{"formula": "GeSiO4", "sg": "#82", "xc": "GW (G₀W₀@PBE)", "calculated band gap Eg [eV]": 7.99}
{"formula": "2H-WSe2", "sg": "P63/mmc", "case": "Bi substituting for W, 1 in 8", "xc": "DFT (PBE)", "remark": "doubtful", "total magnetic moment per cell [μB]": 0.000, "largest atomic spin magnetic moment [μB]": 0.000}
{"formula": "Sc2InGa3Al6P12", "sg": "P1", "xc": "PET-OMat-S (machine-learned potential)", "ΔHf [eV per atom]": -0.56}
{"formula": "coesite (silicon(IV) oxide)", "sg": "#15", "experiment": "formation enthalpy = -905 kJ/mol (coesite, 298 K)", "xc": "SevenNet-l3i5 (machine-learned potential)", "ΔHf [eV per atom]": -2.76}
{"formula": "ilmenite-type manganese metastannate", "case": "neutral O vacancy, calculated in a cell of 40 atoms", "xc": "r2SCAN meta-GGA", "total magnetic moment per cell [μB]": 0.000, "largest atomic spin magnetic moment [μB]": 4.168}
{"formula": "La4N2S3", "sg": "#58", "case": "(100)-oriented surface, 13.6-Å-thick slab", "xc": "r2SCAN+D3(BJ)", "surface formation energy [J m-2]": 1.35}
{"formula": "MgHgZnTe3", "sg": "#156", "case": "(11-20)-oriented surface, 6.7-Å-thick slab", "xc": "DFT (PBEsol)", "mean nearest-neighbour (NN) spacing [angstrom]": 2.682, "film thickness t from the outermost nuclear positions [angstrom]": 5.099, "shortest interatomic distance d_min [angstrom]": 2.577}
{"formula": "Ru2Cu3Al5", "sg": "#12", "xc": "DFT (PBEsol)", "atomic volume [A^3/atom]": 13.0}
{"formula": "tistarite (dititanium trioxide)", "case": "(0001)-oriented surface, 4.6-Å-thick slab", "xc": "DFT (PBEsol)", "surface formation energy [J m-2]": 1.29}
{"formula": "GeSi5N8", "sg": "I-4", "case": "neutral Si vacancy (site 2 of 2), 28-atom cell", "xc": "PBE+D3", "total magnetic moment per cell [μB]": 4, "largest atomic spin magnetic moment [μB]": 0.702}
{"formula": "Cd2SSe", "sg": "#123", "case": "(110)-oriented surface, 5.5-Å-thick slab", "xc": "DFT (PBEsol)", "CBM depth below vacuum [eV]": 4.63}
{"formula": "HfTaSi", "sg": "#62", "case": "neutral Si vacancy, calculated in a cell of 24 atoms", "xc": "DFT (PBEsol)", "D(E) averaged from about 0.4 eV below to about 0.4 eV above EF [states/eV per atom]": 0.594}